crystal & system & method & calculated band gap [eV] \\
\hline
AuBiO$_2$ & (001) film, thickness: approx. 12 Å, indexing: ordered cell & PBEsol & 1.4 \\